DFT results

Formula	System	Method	Remark	Result
4H-SiC	carbon interstitial next to an interstitial oxygen atom, 4H polytype, charge 0, C1 symmetry, local vibrational mode: the highest of 6	r2SCAN meta-GGA	-	change in harmonic wavenumber when the defect's carbon-12 atom is replaced by carbon-13 -33.3 1/cm; Δω_harm (¹⁶O → ¹⁸O at the defect O) -2.2 1/cm; harmonic isotopic shift Δν relative to ¹²C on ¹³C labeling of a single site 1.52 Å from the C of the defect -8.8 1/cm
amorphous Si2N2O with 1.7 NH2, 3.4 OH and 3.4 NH per nm²	reaction O-H* + Si2H6 → O-SiH2(SiH3)* + H2, 1.18 nm² cell	rev-vdW-DF2//r²SCAN+rVV10	not checked against measurements; its edge-sharing tetrahedra may be unusually reactive; one patch of a glass that a learned potential made; the slab has a lower form	final-state energy with products adsorbed, relative to reactants at infinite separation -0.90 eV; reaction energy including product desorption, relative to the separated reactants -0.97 eV